First-principles data

When MgCdCr4O8 (F-43m) is calculated with PBEsol+DMFT at 600 K, the proportion of states on the magnetic ions at that gap's poorer edge is 82 %.
When KY2NiO5 (Pnma) (double counting: following, kelvin: 600) is calculated with PBEsol+DMFT at 600 K, the proportion of states on the magnetic ions at that gap's poorer edge is 41 %.
When Ge₃VO₈ (Cmmm) (double counting: following, kelvin: 600) is calculated with PBEsol+DMFT at 600 K, the proportion of states on the magnetic ions at that gap's poorer edge is 84 %.
When Ca₂RuO₃Cl (Pc) (double counting: following, kelvin: 600) is calculated with PBEsol+DMFT at 600 K, the proportion of states on the magnetic ions at that gap's poorer edge is 0.0 %.
We ran PBEsol+DMFT at 600 K on Cu₃(TeO₃)₂Br₂ (C2/m) and found that its proportion of states on the magnetic ions at that gap's poorer edge is 55 %.
When TlFeO3 (Pnma) (double counting: following, kelvin: 600) is calculated with PBEsol+DMFT at 600 K, the proportion of states on the magnetic ions at that gap's poorer edge is 0.0 %.
When KNiO2 (C2/m) (double counting: following, kelvin: 600) is calculated with PBEsol+DMFT at 600 K, the proportion of states on the magnetic ions at that gap's poorer edge is 50 %.
When Co₂TiI₇ (C2/m) (double counting: following, kelvin: 600) is calculated with PBEsol+DMFT at 600 K, the proportion of states on the magnetic ions at that gap's poorer edge is 0.0 %.
When CaMnVTe₃ (P6̄m2) (double counting: following, kelvin: 600) is calculated with PBEsol+DMFT at 600 K, the proportion of states on the magnetic ions at that gap's poorer edge is 38 %.
We ran PBEsol+DMFT at 600 K on monoclinic YNiO₃ perovskite (double counting: following, kelvin: 600) and found that its proportion of states on the magnetic ions at that gap's poorer edge is 9 %.
We ran PBEsol+DMFT at 600 K on CdCr₂Te₄ (Fd3̄m) (double counting: following, kelvin: 600) and found that its proportion of states on the magnetic ions at that gap's poorer edge is 12 %.
We ran PBEsol+DMFT at 600 K on Ag2MnGaO4 (C2/m) (double counting: following, kelvin: 600) and found that its proportion of states on the magnetic ions at that gap's poorer edge is 47 %.
We ran PBEsol+DMFT at 600 K on Li₂CoO₃ (C2/m) (double counting: following, kelvin: 600) and found that its proportion of states on the magnetic ions at that gap's poorer edge is 76 %.
When rutile CrO₂ (P4₂/mnm) (double counting: following, kelvin: 600) is calculated with PBEsol+DMFT at 600 K, the proportion of states on the magnetic ions at that gap's poorer edge is 0.0 %.
When MnIn₂GaO₆ (R3m) (double counting: following, kelvin: 600) is calculated with PBEsol+DMFT at 600 K, the proportion of states on the magnetic ions at that gap's poorer edge is 61 %.
When Ca₂SnVO₆ (P2₁/c) (double counting: following, kelvin: 600) is calculated with PBEsol+DMFT at 600 K, the proportion of states on the magnetic ions at that gap's poorer edge is 80 %.
When FeI₂ (C2/m) (double counting: following, kelvin: 600) is calculated with PBEsol+DMFT at 600 K, the proportion of states on the magnetic ions at that gap's poorer edge is 84 %.
When MnVO3 (P-1) (double counting: following, kelvin: 600) is calculated with PBEsol+DMFT at 600 K, the proportion of states on the magnetic ions at that gap's poorer edge is 84 %.
We ran PBEsol+DMFT at 600 K on Mn₂Fe₂O₅F₃ (Amm2) (double counting: following, kelvin: 600) and found that its proportion of states on the magnetic ions at that gap's poorer edge is 30 %.
When Pr₂Fe₂O₃Se₂ (I4/mmm) is calculated with PBEsol+DMFT at 600 K (remark: 4f levels left out), the proportion of states on the magnetic ions at that gap's poorer edge is 50 %.
We ran PBEsol+DMFT at 600 K on K₂MnCl₅ (Pnma) (double counting: following, kelvin: 600) and found that its proportion of states on the magnetic ions at that gap's poorer edge is 49 %.
We ran PBEsol+DMFT at 600 K on Ca₂FeO₄ (C2/m) (double counting: following, kelvin: 600) and found that its proportion of states on the magnetic ions at that gap's poorer edge is 40 %.
We ran PBEsol+DMFT at 600 K on Na2FeO3 (P-1) and found that its proportion of states on the magnetic ions at that gap's poorer edge is 40 %.
When VCl₄ (P2/m) (double counting: following, kelvin: 600) is calculated with PBEsol+DMFT at 600 K, the proportion of states on the magnetic ions at that gap's poorer edge is 75 %.
We ran PBEsol+DMFT at 600 K on LiMnTiI₆ (R3) and found that its proportion of states on the magnetic ions at that gap's poorer edge is 85 %.
We ran PBEsol+DMFT at 600 K on LiNi2O4 (Imma) (double counting: following, kelvin: 600) and found that its proportion of states on the magnetic ions at that gap's poorer edge is 0.0 %.
We ran PBEsol+DMFT at 600 K on CaFeO₃ (P2₁/m) (double counting: following, kelvin: 600) and found that its proportion of states on the magnetic ions at that gap's poorer edge is 45 %.
We ran PBEsol+DMFT at 600 K on Mn₅O₉ (P2/m) (double counting: following, kelvin: 600) and found that its proportion of states on the magnetic ions at that gap's poorer edge is 28 %.
We ran PBEsol+DMFT at 600 K on FeTiTaO₆ (P4₂nm) and found that its proportion of states on the magnetic ions at that gap's poorer edge is 2 %.
When K3NaFeCl6 (C2/m) is calculated with PBEsol+DMFT at 600 K, the proportion of states on the magnetic ions at that gap's poorer edge is 87 %.
When Ac₂MnTcO₆ (Fm3̄m) (double counting: following, kelvin: 600) is calculated with PBEsol+DMFT at 600 K, the proportion of states on the magnetic ions at that gap's poorer edge is 58 %.
We ran PBEsol+DMFT at 600 K on triple perovskite Ba₃CoTa₂O₉ and found that its proportion of states on the magnetic ions at that gap's poorer edge is 6 %.